* C₉H₇ClF₃NO₄S (space group P1̄, no. 2): r2SCAN+rVV10 m_h* (∥ a) 3.5 m0, effective hole mass along a direction 8 degrees from the crystallographic b axis 47 m0
* Al₂Ga (space group Fddd, no. 70): DFT-r2SCAN absolute value of eQV_zz/h at the aluminum nucleus 1.61 MHz, highest NQR transition frequency for Al 0.431 MHz
* ScHfCoZn (space group P4mm): DFT-r2SCAN elastic stiffness constant C11 181 GPa, elastic stiffness constant C12 67.4 GPa, elastic stiffness constant C13 76.3 GPa, elastic stiffness constant C33 170 GPa, elastic stiffness constant C44 76.7 GPa, elastic stiffness constant C66 75.2 GPa
* Ga₄AuBa₂Ge₃ (space group P4̄m2, no. 115): DFT-r2SCAN width of the hyperbolic region 0.00 eV, absorptive part ε_2 of the interband dielectric function averaged from 800 to 2500 nm 34
* CuPt₄Sr₂Ge₃ (space group P4̄m2, no. 115): DFT-r2SCAN Sr 4d projected DOS at the Fermi level (states/eV per Sr atom) 0.39, Pt 5d projected DOS at the Fermi level (states/eV per Pt atom) 0.37, Cu 3d projected DOS at the Fermi level (states/eV per Cu atom) 0.15, Ge 4s projected DOS at the Fermi level (states/eV per Ge atom) 0.051, Ge 4p projected DOS at the Fermi level (states/eV per Ge atom) 0.55
* Cu₄LaCa (space group Immm, no. 71): DFT-r2SCAN ΔE_f -0.14 eV per atom
* EuLaGe₂O₇ (space group C2, no. 5): DFT-r2SCAN absolute value of eQV_zz/h at the germanium nucleus 31.6 MHz, highest NQR transition frequency for Ge 5.24 MHz
* SnAu₈Cu₂ (space group Cmmm, no. 65): DFT-r2SCAN C_abs/V of a small sphere in water (400–700 nm) 22 μm²/μm³, C_abs/V of a small sphere in water (700–1350 nm) 3.1 μm²/μm³
* Ru₅Y₂GeB₂ (space group P4/mbm, no. 127): DFT-r2SCAN Re ε_r at 633 nm wavelength 3.3, Im(ε) at 633 nm 14
* C₁₄H₈Cl₄N₂OS (space group P1̄, no. 2): r2SCAN+rVV10 ΔE_f -0.05 eV per atom
* orthorhombic zinc dichloride: r2SCAN+rVV10 Zn-site V_zz -0.42 ×10²¹ V/m², η_Q(Zn) 0.68, absolute value of eQV_zz/h at the zinc nucleus 1.23 MHz, highest NQR transition frequency for Zn 0.342 MHz
* Au₄Ta₃ (space group I4/mmm, no. 139): DFT-r2SCAN interband contribution to ε_2 at 0.5 eV 52, interband contribution to ε_2 at 0.75 eV 39, interband contribution to ε_2 at 1 eV 34, interband contribution to ε_2 at 1.25 eV 33, interband contribution to ε_2 at 1.5 eV 25, interband contribution to ε_2 at 2 eV 20